Computed values

Within vdW-DF-C09, tetragonal NiPt₂Zn (P4/mmm) (lattice fixed to that of NiCu₂Zn) is found to have an electronic density of states near the Fermi level (within about 0.2 eV) of 0.929 states/eV per atom and a maximum spin magnetic moment on a single atom of 0.000 Bohr magnetons.